At the r2SCAN+rVV10 level, the reaction Si-N + H2 → Si-H + H-N of one molecule with one Si-N bond in Si-rich a-SiN:H with 13 at.% H (Si52N56H16 model) (post-reaction configuration for one typical 1.75 Å bond, original first shell of the attacked Si: 4 N, of the leaving N: 3 Si at 125° and 127° to the bond) (remark: the glass is a bond-switching model) shows an atoms-in-molecules (AIM) charge on the Si undergoing attack of 3.00 e, an AIM charge on the departing nitrogen atom of -1.97 e, a Bader charge on the attacking H atom of the molecule of -0.69 e and a net Bader charge on the transferring H of 0.44 e.